Simulation summary

Calculations on RhYSb in Pnma, orthorhombic with DFT-r2SCAN yield a shortest Rh–Sb bond length of 2.64 Å and a shortest Y–Rh bond length of 3.08 Å.
Calculations on In2AgIr2La5 in P4/mbm, tetragonal with DFT-r2SCAN yield a shortest La–Ir bond length of 2.82 Å, a shortest Ir–In bond length of 3.04 Å and a shortest La–Ag bond length of 3.30 Å.
Calculations on C16H14N3O4Re in P21 with r2SCAN+rVV10 yield a shortest H–C bond length of 1.08 Å, a shortest C–O bond length of 1.16 Å, a shortest N–C bond length of 1.29 Å, a shortest N–O bond length of 1.38 Å and a shortest Re–C bond length of 1.90 Å.
With r2SCAN+U, we obtain for CoK2F5 in Pmmm, orthorhombic a shortest Co–F bond length of 1.89 Å and a shortest K–F bond length of 2.85 Å.
With DFT-r2SCAN, we obtain for Ce2N2Se in P63/mmc, hexagonal a shortest Ce–N bond length of 2.30 Å and a shortest Ce–Se bond length of 3.09 Å.
Calculations on Mg3AuZn2 in Cmmm with DFT-r2SCAN yield a shortest Mg–Au bond length of 2.80 Å and a shortest Mg–Zn bond length of 2.82 Å.
With DFT-r2SCAN, we obtain for Cu4Sr2Sb3As in P-4m2, tetragonal a shortest Cu–Sb bond length of 2.58 Å, a shortest Cu–As bond length of 2.60 Å and a shortest Sr–Sb bond length of 3.41 Å.
Calculations on Cu3P2Se8 in P-3m1 with r2SCAN+rVV10 yield a shortest P–Se bond length of 2.13 Å and a shortest Cu–Se bond length of 2.49 Å.
Calculations on PbCs2Br3Cl in Immm, orthorhombic with r2SCAN+rVV10 yield a shortest Pb–Cl bond length of 2.80 Å, a shortest Pb–Br bond length of 2.91 Å and a shortest Cs–Br bond length of 3.53 Å.
Calculations on PtMoNb14 in P4/mmm, tetragonal with DFT-r2SCAN yield a shortest Nb–Mo bond length of 2.81 Å, a closest Nb–Nb contact distance of 2.82 Å and a shortest Nb–Pt bond length of 2.85 Å.
With r2SCAN+rVV10, we obtain for PrLaBr5 in P21/m, monoclinic a shortest Pr–Br bond length of 2.99 Å and a shortest La–Br bond length of 3.04 Å.
Calculations on Zr2As in I4/mmm with DFT-r2SCAN yield a shortest Zr–As bond length of 2.78 Å and a closest Zr–Zr contact distance of 2.79 Å.
Calculations on Ga5CuHf in P4/mmm, tetragonal with DFT-r2SCAN yield a shortest Cu–Ga bond length of 2.49 Å, a closest Ga–Ga contact distance of 2.68 Å and a shortest Hf–Ga bond length of 2.87 Å.
Calculations on UKCs2Te4 in P2/m, monoclinic with r2SCAN+rVV10 yield a shortest U–Te bond length of 2.92 Å, a shortest K–Te bond length of 3.43 Å and a shortest Cs–Te bond length of 3.69 Å.
Calculations on RhFeZr2 in P4/mmm, tetragonal with DFT-r2SCAN yield a shortest Zr–Fe bond length of 2.77 Å and a shortest Zr–Rh bond length of 2.84 Å.
With DFT-r2SCAN, we obtain for RhBa3NaO6 in R-3c, rhombohedral a shortest Rh–O bond length of 1.99 Å, a shortest Na–O bond length of 2.41 Å and a shortest Ba–O bond length of 2.71 Å.
Calculations on Rh2NiMgB in P4/mmm, tetragonal with DFT-r2SCAN yield a shortest Ni–B bond length of 1.92 Å, a shortest Rh–B bond length of 2.04 Å and a shortest Mg–Rh bond length of 2.80 Å.
Calculations on Al9Ag4La11 in Cmmm, orthorhombic with DFT-r2SCAN yield a closest Al–Al contact distance of 2.89 Å, a shortest Ag–Al bond length of 2.96 Å, a shortest La–Ag bond length of 3.07 Å, a closest La–La contact distance of 3.18 Å and a shortest La–Al bond length of 3.28 Å.
With DFT-r2SCAN, we obtain for Mn5WTi4 in P4/mmm, tetragonal a shortest W–Mn bond length of 2.56 Å and a shortest Ti–Mn bond length of 2.57 Å.
With r2SCAN+rVV10, we obtain for CsHoSiS4 in P212121 a shortest Si–S bond length of 2.10 Å, a shortest Ho–S bond length of 2.74 Å and a shortest Cs–S bond length of 3.41 Å.
With r2SCAN+rVV10, we obtain for C16H14O5 in P21, monoclinic a shortest H–O bond length of 0.98 Å, a shortest C–H bond length of 1.08 Å, a shortest C–O bond length of 1.21 Å and a closest C–C contact distance of 1.39 Å.
Calculations on MnCd2SbO6 in C2/m, monoclinic with r2SCAN+U yield a shortest Mn–O bond length of 1.93 Å, a shortest Sb–O bond length of 1.96 Å and a shortest Cd–O bond length of 2.15 Å.
With DFT-r2SCAN, we obtain for TaMn2Ge in I4/mmm, tetragonal a closest Mn–Mn contact distance of 2.68 Å and a shortest Ta–Ge bond length of 2.68 Å.
Calculations on AlCaSr in C2/m, monoclinic with DFT-r2SCAN yield a closest Al–Al contact distance of 2.70 Å, a shortest Ca–Al bond length of 3.20 Å and a shortest Sr–Al bond length of 3.42 Å.
With DFT-r2SCAN, we obtain for PtNbTi2N in P4/mmm, tetragonal a shortest Ti–N bond length of 2.04 Å, a shortest Nb–N bond length of 2.11 Å and a shortest Nb–Pt bond length of 2.89 Å.
Calculations on CuMgSr6 in Amm2, orthorhombic with DFT-r2SCAN yield a shortest Mg–Cu bond length of 2.69 Å, a shortest Sr–Cu bond length of 3.23 Å, a shortest Sr–Mg bond length of 3.48 Å and a closest Sr–Sr contact distance of 4.04 Å.
Calculations on C10H14N2O6S2 in P21/c, monoclinic with r2SCAN+rVV10 yield a shortest H–N bond length of 1.03 Å, a shortest C–H bond length of 1.08 Å, a closest C–C contact distance of 1.37 Å and a shortest O–S bond length of 1.46 Å.
With DFT-r2SCAN, we obtain for BaRhPdGe2 in I-4m2 a shortest Pd–Ge bond length of 2.46 Å, a shortest Rh–Ge bond length of 2.46 Å and a shortest Ba–Ge bond length of 3.48 Å.
With DFT-r2SCAN, we obtain for CaSr2Ba3O6 in C2/m, monoclinic a shortest Ca–O bond length of 2.52 Å, a shortest Sr–O bond length of 2.60 Å and a shortest Ba–O bond length of 2.69 Å.
Calculations on Ti2FeNiIr2Al2 in P-4m2 with DFT-r2SCAN yield a shortest Ti–Fe bond length of 2.58 Å, a shortest Ti–Ir bond length of 2.58 Å, a shortest Ir–Al bond length of 2.59 Å and a shortest Ni–Al bond length of 2.59 Å.
Calculations on Pd9HfTe2 in P4/mmm, tetragonal with DFT-r2SCAN yield a shortest Hf–Pd bond length of 2.78 Å, a closest Pd–Pd contact distance of 2.78 Å and a shortest Pd–Te bond length of 2.82 Å.
Calculations on TbMnGe in Pnma with DFT-r2SCAN yield a shortest Mn–Ge bond length of 2.60 Å and a shortest Tb–Ge bond length of 3.00 Å.